Simulation summary

CuP2 (space group P21/c), (001) surface, 7.0 Å film by MACE-MPA-0+D3(BJ) (machine-learned potential) => surface formation energy 1.4 J/m^2
wurtzite CdTe (10-10) (space group No. 186), slab thickness = 16.2 Å by LDA (remark: doubtful: it includes the strain energy of another functional's geometry) => surface formation energy 0.3 J/m^2
Li2TiO3 (space group C2/c), (010) surface, 8.6 Å film by PBEsol => surface formation energy 2.1 J/m^2
WTaN2 (11-20) (space group No. 156), slab thickness = 6.1 Å by PBE (remark: doubtful: it includes the strain energy of another functional's geometry) => surface formation energy 1.2 J/m^2